Calculated properties

Task: estimate the r²SCAN+rVV10 result for polar orthorhombic (Pca21) Hf0.5Zr0.5O2 with Al on 3.12% of the cation sites and P on 3.12% of the cation sites (stress-free, one quasi-random Hf15Zr15AlPO64 cell).
Answer: mean BEC of Al 3.46 e, mean BEC of Hf 5.22 e, mean BEC of Zr 5.27 e, mean BEC of P 4.07 e and mean BEC of O -2.58 e

Task: estimate the r²SCAN+rVV10 result for P21/c HfO2 with 12.5% of the cations replaced by Al and 6.25% by Mo (fully relaxed Hf26Al4Mo2O64 supercell, one special quasi-random structure).
Answer: mean BEC of Al 3.39 e, mean BEC of Hf 5.15 e, mean BEC of Mo 5.98 e and mean BEC of O -2.49 e